formula & system & theory & remark & E_TS − E_IS, with the reactants adsorbed separately as the initial state [eV] \\
\hline
reaction Rh(acac)(CO)2* + O* → Rh(CH3C(O)CHC(CH2)O)(CO)2* + OH* on Rh(100) & acac: acetylacetonate & optB88-vdW//rev-vdW-DF2 & the same calculation in rev-vdW-DF2 missed its lab check & 0.99 \\
reaction RuCp2* + O* → Ru(Cp)* + cyclo[CH(O)CHCHCHCH]* on Ru(10-15) precovered with 8.9 O per nm² & simulation cell of 1.69 nm² in the surface plane & optB88-vdW//rev-vdW-DF2 & the same calculation in rev-vdW-DF2 missed its lab check on clean surfaces' barriers; the layer rearranges into a higher form than its reference, and a lower one may exist; an adsorbate's ring lies on the surface, and has nearly left its metal; the layer rearranges into a lower form than its reference; the layer has a lower arrangement that the search missed; the barrier may be far too high, as the path may not begin at the reactant's lowest pose; the search may have missed a lower arrangement of the layer; the barrier may be too low, as DFT didn't follow the whole path; a lower path may have been missed; only an estimate, as no saddle converged & 2.20 \\